| Crystal | Space group | Case | Functional | Remark | Substitution energy [eV] |
|---|---|---|---|---|---|
| Sc2S3 | Fddd | Ni substituting for Sc (site 2 of 2), 1 in 16 | r2SCAN | - | 5.97 |
| hexagonal tungsten disilicide | - | point defect Mo_Si, 1/18 substitution | r2SCAN | - | 2.48 |
| rhombohedral Sc-Rh-Pt-Pd compound Sc4RhPt2Pd | R-3m | point defect Zn_Pt, 1/8 substitution | BEEF-vdW | - | 1.70 |
| rhombohedral GeAs2Te4 | R-3m | point defect P_Ge, 1/4 substitution | LDA | doubtful: it includes the strain energy of another functional's geometry | 1.22 |
| A15 Mo3Ge | Pm-3n | Ni substituting for Ge, 1 in 8 | r²SCAN-L | doubtful: it includes the strain energy of another functional's geometry | 0.33 |
| B20 nickel monosilicide | P213 | point defect Rh_Si, 1/16 substitution | PET-OMAD-S (machine-learned potential) | - | -1.97 |
| rhombohedral Ru-Fe-Al compound Ru2FeAl | R-3m | point defect Cu_Fe, 1/8 substitution | PBEsol | - | 0.74 |
| orthorhombic magnesium scandium silver fluoride MgScAg2F7 | Imm2 | point defect Br_F (site 1 of 6), 1/28 substitution | r2SCAN | - | 2.59 |
| Cu3Au-type MnNi3 | - | point defect Ti_Ni, 1/24 substitution | PBEsol | - | -0.75 |
| cubic Ti-Ru-Ni-Al compound TiRuNiAl | F-43m | point defect Mn_Ni, 1/8 substitution | r2SCAN | - | 0.11 |
| chalcopyrite copper indium sulfide | I-42d | point defect Ta_Cu, 1/8 substitution | OFR2 | doubtful: it includes the strain energy of another functional's geometry | 2.66 |
| Ba2GeP2 | P21/c | In substituting for Ge, 1 in 8 | PBEsol | - | 0.76 |
| Mg2ZrO4 | I41/amd | Ga substituting for Mg, 1 in 8 | r²SCAN+D3(BJ)-ATM | doubtful: it includes the strain energy of another functional's geometry | 4.78 |
| epsilon-tetramanganese nitride | - | point defect In_Mn (12-fold site), 1/32 substitution | LDA | doubtful: it includes the strain energy of another functional's geometry | -2.07 |
| monoclinic strontium platinum phosphide SrPt3P | C2/m | point defect La_Sr, 1/6 substitution | MS-B86bl | doubtful: it includes the strain energy of another functional's geometry | -1.46 |
| hexagonal Ca-Co-In-Sn compound Ca3CoIn3Sn2 | P-62m | point defect Mg_Sn, 1/6 substitution | LDA | doubtful: it includes the strain energy of another functional's geometry | 0.97 |